DFT results

RbKHgBr4 (#11) | r2SCAN+rVV10 | average QTAIM atomic volume of Rb 29.3 Å3 | average QTAIM atomic volume of K 22.2 Å3 | average QTAIM atomic volume of Hg 25.3 Å3 | average QTAIM atomic volume of Br 42.4 Å3
SrPtAuIn (R3m) | r2SCAN | Im ε_inter at ħω = 0.5 eV 84 | Im ε_inter at ħω = 0.75 eV 29 | Im ε_inter at ħω = 1 eV 17 | Im ε_inter at ħω = 1.25 eV 14 | Im ε_inter at ħω = 1.5 eV 12 | Im ε_inter at ħω = 2 eV 6.8